DFT results

[RPBE//r²SCAN+rVV10] α-cristobalite SiO2(101) with single silanols (one OH per surface Si) at 4.9 per nm², reaction O-SiH3* + H2O2 → O-SiH2(OH)* + H2O (oxidant's insertion; following O-H* + SiH3(NiPr2) → O-SiH3* + HNiPr2; the grafted Si is bonded to one O of the surface), 1.63 nm² surface cell (remark: not checked against measurements): ΔE‡ (from the adsorbed state) = 0.72 eV